r2SCAN gives an O atom (bonded to 1 In and 2 Ga; 3.11 Å from the defect) at interstitial H (charge +1; as a hydroxyl; nearest metals Ga at 2.4 Å, In at 2.7 Å, Ga at 2.8 Å, Ga at 3.0 Å and In at 3.2 Å) in amorphous In-Ga oxide (In:Ga = 2:1) (remark: not checked against measurements; a learned potential made the glass; without the cell's charged background, about 0.2 eV higher per unit of positive charge; with the core hole its sign may differ) an initial-state O 1s core-level binding energy shift relative to the O average in the defect-free film of -0.24 eV and an initial-state contribution to the O 1s binding energy shift, referenced to the same atom with no defect present of 0.23 eV.
PBE0-D3(BJ)//ωB97X-D3(BJ) gives the gas-phase dissociation Sn(allyl)Me3 → SnMe3 + allyl (remark: not checked against measurements) a D_0 of 2.22 eV.
transition-state theory on optB88-vdW//r2SCAN+rVV10 predicts that the reaction C-H* + RuO4 → C-(RuO4·H)* at a full inhibitor layer of butyltrihydroxysilane (bound by Si(nBu)(OH)3 → SiC4H11O3* + H*; 2.8 per nm²) on methylated amorphous SiO2 (a model of SiOCH), with 2.8 Si-CH3 and 1.4 OH per nm² (1.45 nm² cell, gas at 10 Pa) (remark: not checked against measurements; an unconfirmed saddle; one patch of a glass that a learned potential made; the slab may have a lower form; with estimated vibrations) has a log10 of the site-normalized net reaction rate in s⁻¹ at 150 °C, with competing channels neglected of -11.1, a log10 of the site-normalized net reaction rate in s⁻¹ at 250 °C, with competing channels neglected of -9.0 and a log10 of the site-normalized net reaction rate in s⁻¹ at 350 °C, with competing channels neglected of -8.0.
r2SCAN+rVV10 predicts that a shorted capacitor of wurtzite AlN (0001) between SrO-ended SrNbO3(001) electrodes (8 cation planes thick, cubic perovskite SrNbO3 strained to fit the film, abrupt single-domain model, planes counted from the interface that the polarization points away from) (remark: not checked against measurements; the electrode is strained by up to 5.7%; an electrode reconstructed) has an average cation Bader charge in cation layer 7 of 2.39 e and an average cation Bader charge in cation layer 8 of 2.25 e.
PBEsol ΔSCF on r2SCAN geometries predicts that Al-site Y in 2H-AlN (charge 0, atom: N with 4 Al at 1.92 to 1.95 Å and 1 Y at 2.92 Å, 2.9 Å from the defect) (remark: such values missed their lab check) has a N 1s core-level shift relative to the perfect crystal of 0.29 eV.
r2SCAN-D4//ωB97X-D3(BJ) gives the gas-phase oxidative addition Rh(EtCp)(CO) + NH3 → RhH(EtCp)(NH2)(CO) (remark: the same calculation in ωB97M-V missed its lab check on transition metals' reaction enthalpies) a molar reaction enthalpy Δ_rH at T = 298 K of -78.2 kJ/mol.
HSE06 gives F on C's site next to interstitial O in 4H-SiC (space group P63mc) (4H polytype, charge 0, spin 1/2, on the quasi-cubic site of C, about Cs symmetry, nucleus: F with 2 Si at 1.77 Å, part of the defect, 1.77 Å from the atom with the most spin) (remark: probably depends on the cell's size; in a test radical the isotropic part was over 25% off the all-electron value) a principal fluorine-19 hyperfine coupling closest to zero of 543 MHz, a ¹⁹F principal hyperfine coupling constant (intermediate in magnitude) of 564 MHz, a largest-magnitude ¹⁹F HFC tensor principal component of 586 MHz and a core-electron contribution A_1c to the ¹⁹F Fermi contact term of 12.6 MHz.
optB88-vdW//rev-vdW-DF2 predicts that the reaction CH2* → CH* + H* on Al-terminated Al3Ta(110) (remark: the same calculation in rev-vdW-DF2 missed its lab check) has an E_a from the adsorbed reactant of 0.97 eV.
r2SCAN-D4//ωB97X-D3(BJ) gives the gas-phase dissociative electron attachment e⁻ + SnH(OMe)3 → Sn(OMe)3⁻ + H (remark: not checked against measurements) a thermochemical threshold at 0 K of -0.17 eV.
r2SCAN+rVV10 predicts that the coincidence interface of Pnma NiSi(010) with two sheets of graphene (matched at 4:21 surface cells, rotated by 12.6°, graphene strained by 2.4% and 1%) (remark: an idealized interface; a lower structure may exist) has a minimum interfacial Ni-C distance of 3.10 Å and a minimum interfacial Si-C distance of 3.19 Å.
transition-state theory on r2SCAN+rVV10 gives the reaction Hf(OtBu)4 → C16H35HfO4* + H* (by C-H scission; Hf(OtBu)4 = tetrakis(tert-butoxo)hafnium) at a full inhibitor layer of butylphosphonic acid (bound by BuPO3H2 → PC4H10O3* + ½ H2; 5.4 per nm²), less one molecule per cell, on bare copper(111) (supercell area 1.48 nm², p_gas = 10 Pa) (remark: not checked against measurements; a surface atom is drawn up, over an unknown barrier; from a constrained structure, not a true saddle; the final products' energy is unknown; the inhibitors move aside, over an unknown barrier; the reference layer relaxed to a lower form; with estimated vibrations) a log10 of the site-normalized net reaction rate in s⁻¹ at 150 °C, with competing channels neglected of -35.4, a log10 of the site-normalized net reaction rate in s⁻¹ at 250 °C, with competing channels neglected of -29.7 and a log10 of the site-normalized net reaction rate in s⁻¹ at 350 °C, with competing channels neglected of -25.8.
rev-vdW-DF2 predicts that RuCp2 adsorbed on W(110), with half a layer of O in threefold hollows (2×1) (associative (non-dissociative) adsorption at 0.88 nm⁻²) (remark: not checked against measurements) has an adsorption energy (negative if bound) of -0.60 eV.
PBE0-D3(BJ)//ωB97X-D3(BJ) predicts that the dipolar dissociation (DD) of an isolated Si₂H₅(NiPr₂) molecule by electron impact to give Si₂H₅⁻ and isomerized NiPr₂⁺ (parent molecule: (diisopropylamino)disilane) (remark: not checked against measurements) has a thermochemical threshold at 0 K of 6.86 eV.
PBEsol (partly with r2SCAN force constants) + T-matrix and Boltzmann transport predicts that interstitial H in diamond cubic Si (q = -1, without phonon-carrier scattering) (remark: the same calculation in r2SCAN missed its lab check on dopants that give free carriers; from a small supercell, whose images affect the defect strongly) has a defect density threshold for 10% suppression of κ_ph at T = 300 K of 2.2e+19 cm^-3 and a defect density threshold for 50% suppression of κ_ph at T = 300 K of 6.4e+20 cm^-3.
r2SCAN predicts that Ga substituting for Ge at the 90° Shockley partial in Ge (space group Fd-3m) (Burgers vector 1/6⟨112⟩, line along ⟨110⟩, glide plane (111), core structure: glide set, with the double-period reconstruction, one defect per 16.1 Å of line) has a nearest-neighbor distance of Ga in bulk, q = -1 of 2.43 Å and a Löwdin charge of Ga in the bulk, charge state -1 of -0.12 e.
r2SCAN+rVV10 predicts that Pr-doped, O-deficient tetragonal ZrO₂ (P42/nmc) with Pr on 6.25% of cation sites and compensating vacancies on 1.56% of O sites (zero external stress, random alloy modelled by one Zr₃₀Pr₂O₆₃ SQS) has a mean Born charge of praseodymium of 4.20 e, a mean Born charge of zirconium of 5.42 e and a mean Born charge of oxygen of -2.71 e.
PBE0-D3(BJ)/SMD//B3LYP-D4 gives the breaking of the germanium-germanium bond in Ge(GeH₃)F₂-GeH₃ (a molecular model of germanium) by the OH⁻ ion in water (3 added explicit waters, c(etchant) = 1 mol/L, along the associative path) (remark: this method missed its lab check; no saddle was found, so a constrained structure stands in for it; in ωB97M-V/SMD it lies below a neighboring minimum, so is no barrier from that side) a relative Gibbs energy of TS1 (Ge-O formation, 25 °C, separated reactants taken as zero) of 31.3 kJ/mol.
BEEF-vdW on rescaled rev-vdW-DF2 geometries gives one Ag atom filling a single Mo vacancy 0.6 Å beneath the Si-terminated (110) facet of Mo₃Si (remark: the same calculation in rev-vdW-DF2 missed its lab check on pure metals) a reaction energy ΔE for host + Ag(s) → Ag-substituted host + Mo(s) of 0.87 eV and an energy of the impurity at this site relative to the same kind of site 4.1 Å deep (negative means more stable here) of -2.04 eV.
ωB97X-D3(BJ) predicts that gaseous Mo(NH3)⁻ (sextet, anion of: amminemolybdenum) (remark: the ion is at best metastable) has a Hirshfeld partial charge on molybdenum of -0.90 e, a Hirshfeld fragment charge of the coordinated ammonia molecule of -0.10 e, a Hirshfeld spin population on the Mo atom of 5.12 and a Hirshfeld spin population of the ammine ligand of -0.11.
r2SCAN+rVV10 predicts that the etch step *NbBr + *Br → NbBr2(g) (the Nb is an adatom, and takes Br from the terrace) on Nb(110) with 0.8 Br per nm² on its terrace (1.23 nm² cell) (remark: not checked against measurements; the open-shell product is less sure) has an overall reaction energy to the desorbed products of 5.85 eV and a ΔE_des of the gaseous product of 5.81 eV.
r2SCAN+rVV10//rev-vdW-DF2 gives the Si-terminated HfSi(210) slab with SiBrCH₃ adsorbed (bulk axes b < c < a) (remark: the same calculation in rev-vdW-DF2 missed its lab check; some starts fell apart, so it may be short-lived) a reaction energy of formation from gaseous CH₄, SiH₄, HBr and H₂ of -1.72 eV.
PBEsol gives polar o-ZrO₂ with 3.12% of the cations replaced by Ba and 1.56% of the O sites left vacant as compensation (+1% biaxially strained (001) film, disorder represented by a single Zr₃₁BaO₆₃ SQS, concerted polarization flip, polar and spacer layers exchanging roles) (remark: the same calculation in r2SCAN+rVV10 missed its lab check; real films switch at far lower fields) an intrinsic coercive field from the maximum slope of the switching path, forward of 15.9 MV/cm and an intrinsic switching field from the maximum slope of the energy path, backward of 11.4 MV/cm.
transition-state theory with Eckart tunneling on r2SCAN-D4//ωB97X-D3(BJ) gives the gas-phase ligand exchange Rh(cod)Cp + AlH3 → RhH(cod) + AlH2Cp (cod: 1,5-cyclooctadiene) (remark: not checked against measurements; in ωB97M-V at 300 °C it's limited by the products' separation, so only an upper bound; one step's saddle wasn't found in DFT) a log₁₀ of the second-order rate constant (cm³ molecule⁻¹ s⁻¹) in the infinite-pressure limit at 100 °C of -23.6, a log₁₀ of the second-order rate constant (cm³ molecule⁻¹ s⁻¹) in the infinite-pressure limit at 200 °C of -20.1, a log₁₀ of the second-order rate constant (cm³ molecule⁻¹ s⁻¹) in the infinite-pressure limit at 300 °C of -17.8 and a log₁₀ of the second-order rate constant (cm³ molecule⁻¹ s⁻¹) in the infinite-pressure limit at 400 °C of -16.1.
PBEsol gives the band of the scissor of NH2 bonded to Si (4 modes per cell) at the reacting site before the step N-H* + Hf(MeCp)2Me(OMe) → N-Hf(MeCp)2(OMe)* + CH4 on (0001)-oriented β-Si₃N₄ with 6.0 NH₂ and 6.0 NH surface species per nm² (1.5 nm² per periodic cell) (remark: such values missed their lab check in r2SCAN+rVV10) an intensity-weighted mean harmonic frequency of 1442 1/cm.